Simulation summary

Q: What does r2SCAN+rVV10 give for NaIn5Se4S4 (F-43m, cubic)?
A: The volume per atom is 25 Å³/atom.

Q: What does r2SCAN+U+rVV10 give for CsCoCl4 (P4/mmm, tetragonal)?
A: The volume per atom is 28 Å³/atom.

Task: estimate the r2SCAN+rVV10 result for HgTlSi5As3 (R3m, rhombohedral).
Answer: volume per atom 25 Å³/atom

Task: estimate the optB86b-vdW result for Cs3TlTeS (P21/m, monoclinic).
Answer: volume per atom 41 Å³/atom

Q: What does r2SCAN+rVV10 give for K2TlPaTe4 (I-42m, tetragonal)?
A: The volume per atom is 38 Å³/atom.

Task: estimate the PBE result for MgAg2Sn (I4/mmm).
Answer: volume per atom 20 Å³/atom

Task: estimate the r2SCAN result for NaGdIrH6 (F-43m, cubic).
Answer: volume per atom 10 Å³/atom

Task: estimate the r2SCAN result for Ce4Ni2C4N (Pmmm, orthorhombic).
Answer: volume per atom 15 Å³/atom

Q: What does r2SCAN give for SrZnBiSb (Pnma)?
A: The volume per atom is 29 Å³/atom.

Task: estimate the HSE06 result for PbCuO2 (Imma, orthorhombic).
Answer: volume per atom 14 Å³/atom

Q: What does r2SCAN+rVV10 give for CaMgNiH4 (P213, cubic)?
A: The volume per atom is 11 Å³/atom.

Q: What does r2SCAN give for Be3Ga2B2S9 (P1, triclinic)?
A: The volume per atom is 17 Å³/atom.